Simulation summary

Compound; Case; Functional; Remark; Lowest segregation energy relative to an interstitial site in bulk MoSi₂ (negative = favored) [eV]
interstitial N at the coincidence interface of tetragonal MoSi2(110) with TiN(001); areal solute density 1/1.06 nm⁻², commensurate 6:12 surface cells, θ = 1.7°, ε(TiN) = 2.7%, -3.8%; PBEsol; "not checked against measurements; an idealized interface, with no sites tried inside the TiN"; -3.41